BaSbAsBi (space group Cm) by PET-OMat-S (machine-learned potential) -> isotropic aggregate V_S 1.157 km s⁻¹, Debye temperature from elastic wave velocities 118.1 K
InAl3N4 (space group Amm2), +1.5% biaxial strain in the (001) plane by r2SCAN -> energy relative to the unstrained structure 3.780 meV atom⁻¹, ⟨σ_∥⟩ (tension positive) 3.528 GPa
Ni2Ge (space group Pmmn) by TM -> density of electronic states g(E) within roughly 0.2 eV on either side of the Fermi level 0.404 states/eV per atom
AgCuSb (space group F-43m), -3% biaxial strain in the (001) plane by LAK -> density of electronic states g(E) within roughly 0.2 eV on either side of the Fermi level 0.368 states/eV per atom, average v_F 9.044 10⁵ m/s, ⟨σ_∥⟩ (tension positive) -2.292 GPa
FeGaGe (space group F-43m) by SevenNet-l3i5 (machine-learned potential) (remark: without LO-TO splitting) -> maximum zone-center phonon frequency (no LO-TO splitting) 194 cm⁻¹
Al3BAs4 (space group Pmm2) by PBEsol (remark: doubtful) -> average high-frequency dielectric constant 10.75, n_avg (long-wavelength limit, mean over directions) 3.279
SnO2 (space group Pbca) by r2SCAN -> softest optical mode frequency at q = 0 (negative if unstable) 94.31 cm⁻¹
KNa2Au3SbP (space group R3m) by PET-OMat-S+D3(BJ) (machine-learned potential) -> cell volume per atom 23.9 Å³/atom
BaMgRh2N2 (space group P4/mmm) by WC -> density of electronic states g(E) within roughly 0.2 eV on either side of the Fermi level 0.419 states/eV per atom
In4PAs2Sb (space group P-42m) by HSE06 (remark: doubtful: it includes the strain energy of another functional's geometry) -> heat of formation -0.29 eV per atom
PbGe2SSeTe (space group I4mm) by r2SCAN -> harmonic mean of the directional hole effective masses 0.101 mₑ
Zr3Pt4Sb4 (space group I-42m) by PBEsol -> cell volume per atom 22.8 Å³/atom